Task: estimate the rev-vdW-DF2//r²SCAN+rVV10 result for the etch reaction MnCl2(s) + NH3(g) → MnCl(NH2)(g) + HCl(g) of bulk solid MnCl$_{2}$ (R-3m) (remark: only r2SCAN+rVV10 has a lab check's verdict).
Answer: overall reaction energy, normalised to the number of atoms removed 3.10 eV